First-principles data

Ba$_4$Ir$_3$O$_{10}$ [P2$_1$/c] by r2SCAN meta-GGA -> one-dimensional rms displacement of Ba atoms at 0 K 0.038 angstrom, one-dimensional rms displacement of Ir atoms at 0 K 0.027 angstrom, one-dimensional rms displacement of O atoms at 0 K 0.059 angstrom
CoSiO3 [Pbca] by r²SCAN+U -> one-dimensional rms displacement of Co atoms at 0 K 0.042 angstrom, one-dimensional rms displacement of Si atoms at 0 K 0.040 angstrom, one-dimensional rms displacement of O atoms at 0 K 0.054 angstrom
Mn$_2$Co$_{21}$B$_6$ [Fm$\bar{3}$m] by r2SCAN meta-GGA -> one-dimensional rms displacement of Mn atoms at 0 K 0.043 angstrom, one-dimensional rms displacement of Co atoms at 0 K 0.040 angstrom, one-dimensional rms displacement of B atoms at 0 K 0.060 angstrom
ZnMnCrS4 [Imma] by r2SCAN meta-GGA -> one-dimensional rms displacement of Zn atoms at 0 K 0.046 angstrom, one-dimensional rms displacement of Mn atoms at 0 K 0.044 angstrom, one-dimensional rms displacement of Cr atoms at 0 K 0.042 angstrom, one-dimensional rms displacement of S atoms at 0 K 0.050 angstrom
BCl$_3$ [P6$_3$/m] by r²SCAN+rVV10 -> one-dimensional rms displacement of B atoms at 0 K 0.072 angstrom, one-dimensional rms displacement of Cl atoms at 0 K 0.077 angstrom
SrCu$_2$Ga [R$\bar{3}$m] by r2SCAN meta-GGA -> one-dimensional rms displacement of Sr atoms at 0 K 0.048 angstrom, one-dimensional rms displacement of Cu atoms at 0 K 0.046 angstrom, one-dimensional rms displacement of Ga atoms at 0 K 0.048 angstrom
orthorhombic-I HfO2 [Pbca] by r2SCAN meta-GGA -> one-dimensional rms displacement of Hf atoms at 0 K 0.026 angstrom, one-dimensional rms displacement of O atoms at 0 K 0.051 angstrom
BaO$_2$ [C2/c] by r2SCAN meta-GGA -> one-dimensional rms displacement of Ba atoms at 0 K 0.037 angstrom, one-dimensional rms displacement of O atoms at 0 K 0.071 angstrom